gaseous MoMeF2⁻, anion of: difluoro(methyl)molybdenum by ωB97M-V//ωB97X-D3(BJ) => lowest-energy spin multiplicity 5
amorphous 2:1:1 indium-gallium-zinc oxide, O atom (bonded to 2 In and 1 Ga; 3.78 Å from the defect) at an O vacancy (charge +2; the missing O was bonded to 2 In and 1 Ga; nearest metals In at 2.2 Å, Ga at 2.7 Å, Zn at 2.7 Å, In at 2.7 Å and Zn at 3.0 Å) by HSE06 on r²SCAN geometries (remark: such values missed their lab check; a learned potential made the glass) => ¹⁷O quadrupole coupling constant (C_Q) 6.36 MHz